When Ge3SiO8 (P2) (+0.5% biaxial strain in the (001) plane) is calculated with r²SCAN, the strain-induced change in total energy is 0.572 meV/atom and the half-trace of the in-plane stress tensor (compression negative) is 2.564 GPa. We ran r²SCAN on cubic cadmium aluminum oxide (Fd-3m) (on the lattice of ZnAl2O4) and found that its CBM effective mass is 0.38 m_e. We ran DFT-LDA on monoclinic Al6FeMo (C2/m) (+1.2% biaxial strain in the (100) plane) and found that its density of states N(E) averaged over approximately EF ± 0.2 eV is 0.521 states/eV per atom, its strain-induced change in total energy is 3.637 meV/atom and its half-trace of the in-plane stress tensor (compression negative) is 3.503 GPa. When orthorhombic GaSeTeTl (Ima2) is calculated with MACE-MPA-0 (machine-learned potential), the atomic volume is 30.5 A^3/atom. When tetragonal HfO6Sr2Ti (P4/mmm) (at 12 GPa) is calculated with GGA-PBEsol (remark: doubtful), the directionally averaged hole effective mass (harmonic mean) is 1.186 m_e. When cubic germanium carbide (Fm-3m) (on the lattice of SiC) is calculated with r²SCAN, the density of states N(E) averaged over approximately EF ± 0.2 eV is 0.216 states/eV per atom and the mean Fermi velocity ⟨vF⟩ is 6.792 10⁵ m/s. We ran DFT-LDA on monoclinic CoGe2Ni3Si2 (Pm) (-1.5% biaxial strain in the (001) plane) and found that its density of states N(E) averaged over approximately EF ± 0.2 eV is 0.314 states/eV per atom. When orthorhombic Cr2HfN4Zr (Cmmm) (-4.5% biaxial strain in the (001) plane) is calculated with DFT-LDA, the net magnetic moment μ is 0.66 μB per atom. When orthorhombic CoMo2RuSi2 (Pmmm) is calculated with GGA-PBE, the atomic volume is 15.5 A^3/atom. When cubic LiMn2Te4 (Fd-3m) (spins ferromagnetic) is calculated with GGA-PBE, the net magnetic moment μ is 1.00 μB per atom. We ran GGA-PBEsol on perovskite-type rubidium niobate (Amm2) (remark: without LO-TO splitting) and found that its top zone-centre optical mode is 593 1/cm. When cubic In3La (Pm-3m) is calculated with GGA-PBE, the atomic volume is 27.4 A^3/atom. We ran WC on cubic gold dioxide (Fd-3m) (remark: doubtful) and found that its density of states N(E) averaged over approximately EF ± 0.4 eV is 0.975 states/eV per atom. We ran GGA-PBEsol on monoclinic C4NbTa3 (C2/m) and found that its density of states N(E) averaged over approximately EF ± 0.2 eV is 0.332 states/eV per atom. We ran vdW-DF2 on orthorhombic N5TaTi4 (Immm) and found that its density of states N(E) averaged over approximately EF ± 0.2 eV is 0.516 states/eV per atom. We ran PET-MAD-S 1.6 (machine-learned potential) on cubic zirconium nitride fluoride (F-43m) and found that its atomic volume is 11.5 A^3/atom. When hexagonal nickel sulphide (P63/mmc) is calculated with GGA-PBEsol, the density of states N(E) averaged over approximately EF ± 0.4 eV is 0.998 states/eV per atom. When rhombohedral CdMgO6Sn2 (R3) (-0.75% biaxial strain in the (10-10) plane) is calculated with PBEsol+D3, the calculated bandgap energy is 1.67 eV. We ran GGA-PBEsol on monoclinic Ge2NiPt3Si2 (Pm) and found that its atomic volume is 14.8 A^3/atom. We ran DFT-LDA on trigonal CdMg2O4Zn (P3m1) (remark: without LO-TO splitting) and found that its top zone-centre optical mode is 643 1/cm. We ran GGA-PBE on rhombohedral GeRu4Si3 (R3) and found that its calculated bandgap energy is 0.18 eV. We ran GGA-PBE on trigonal magnesium tin nitride (P3m1) and found that its ΔHf is -0.22 eV per atom. We ran GGA-PBEsol on rhombohedral Al2Ga2InN5 (R3m) (+3% uniaxial strain along [1-100], other dimensions held) and found that its CBM effective mass is 0.16 m_e. When tetragonal N8Si5Zr (I-4) (+0.75% biaxial strain in the (001) plane) is calculated with DFT-LDA, the atomic volume is 10.4 A^3/atom. We ran GGA-PBE on orthorhombic Al7As6P (Imm2) and found that its ΔHf is -0.50 eV per atom. When Pb2SeS (P4/mmm) (+0.8% uniaxial strain along [001]) is calculated with GGA-PBE, the mean transverse normal strain is -0.089 %. In the lab, Mn3ZnN (Pm-3m) shows a = 3.902 Å (Mn4N type, 293 K). When Mn3ZnN (Pm-3m) is calculated with GGA-PBE (remark: not the ground state), the mean nearest-neighbour distance is 2.048 Å, the cell parameter a is 3.783 Å and the average distance from the Mn site to its 2 nearest neighbors is 1.891 Å. When rocksalt germanium(II) selenide (+3% biaxial strain in the (001) plane, other dimensions held) is calculated with MS2, the strain-induced change in total energy is 19.74 meV/atom and the half-trace of the in-plane stress tensor (compression negative) is 4.708 GPa. We ran DFT-LDA on a sheet of GeInSbTe4 (on the lattice of GeBiSbTe4) and found that its calculated bandgap energy is 0.42 eV. We ran PET-MAD-S 1.6 (machine-learned potential) on orthorhombic MoN2W (Pmc21) (-0.8% biaxial strain in the (010) plane) and found that its atomic volume is 10.0 A^3/atom. We ran DFT-LDA on cubic Co5N8 (F-43m) (on the lattice of Co5O8) and found that its density of states N(E) averaged over approximately EF ± 0.4 eV is 0.650 states/eV per atom, its spin polarization near EF is 0.42 % and its largest local spin magnetic moment μ_spin is 0.071 μB. When orthorhombic Ge2I3S2Sb (Cmcm) is calculated with DFT-LDA, the CBM effective mass is 0.21 m_e.